Within r2SCAN, Hf4Co2In3Ga2 in C2/m, #12 is found to have a K_0 of 115 GPa. Na2MnAs2 in Ibam was studied in r2SCAN, where its ρ equals 3.48 g/cm3, its E_compound − E_competing phases equals 158 meV per atom, its cohesive energy equals 2.68 eV per atom and its N(E_F) equals 0.32 per eV per atom. Within r2SCAN, Hg15Cd16OsO16Se16 in P1, #1 is found to have a theoretical electronic band gap of 0.00 eV. Within r2SCAN+rVV10, Zr2SeS2 in Fddd, #70 is found to have a ρ of 5.10 g/cm3, an E_compound − E_competing phases of 16 meV per atom, a cohesive energy of 5.94 eV per atom and a N(E_F) of 0.45 per eV per atom. Within r2SCAN, Heusler ScCu2Al is found to have a magnetic moment per atom of 0.00 μB/atom. Ti3Zn in P63/mmc, #194 was studied in r2SCAN (remark: the magnetic order is undecided), where its maximum local magnetic moment equals 0.66 Bohr magnetons, its magnetisation μ_0M equals 0.18 T, its absolute spin polarisation at the Fermi level equals 53 % and its energy advantage of parallel spin alignment over the best alternative arrangement equals 2 meV per magnetic atom. Within r2SCAN+rVV10, GaAlN2(11-20) in P3m1, #156 is found to have a surface energy per unit area of 2.43 J m-2. Ag2CdSiTe3S in Cm, #8 was studied in derived from HSE06, and from the study of doping limits (r2SCAN, against HSE06's band edges), where its energy span from the hole-doping limit to the electron-doping limit equals 0.45 eV. Ti6In2O(001) in C2/m, #12 was studied in RPBE, where its nitrogen adsorption energy calculated with the RPBE functional equals -2.82 eV. Gd3Ni6Sn2 in Im-3m was studied in r2SCAN (remark: the magnetic order is undecided), where its maximum local magnetic moment equals 7.08 Bohr magnetons, its magnetisation μ_0M equals 0.05 T, its absolute spin polarisation at the Fermi level equals 40 % and its energy advantage of parallel spin alignment over the best alternative arrangement equals -1 meV per magnetic atom. Within r2SCAN, Bi2FeO6 in P42/mnm, #136 is found to have a magnetic moment per atom of 0.00 μB/atom. Within r2SCAN, TaNb6In in Pm-3, #200 is found to have a ρ of 9.57 g/cm3, an E_compound − E_competing phases of -17 meV per atom, a cohesive energy of 6.18 eV per atom and a N(E_F) of 0.73 per eV per atom. Li3Cu7P4 in R3m, #160 was studied in r2SCAN, where its K_0 equals 97 GPa. When Cr2WO6 (P42/mnm) is measured, the ordered moment is 2.14 μB (for Cr, 4.2 K). inverse trirutile Cr2WO6 was studied in r2SCAN, where its maximum local magnetic moment equals 2.36 Bohr magnetons, its magnetisation μ_0M equals 0.00 T and its energy advantage of parallel spin alignment over the best alternative arrangement equals -23 meV per magnetic atom. CeTc4P2 in Cmmm, #65 was studied in r2SCAN, where its E_f equals -0.80 eV per atom. Sr16RuSi7O32 in P1, #1 was studied in r2SCAN0, where its E_f equals -3.18 eV per atom.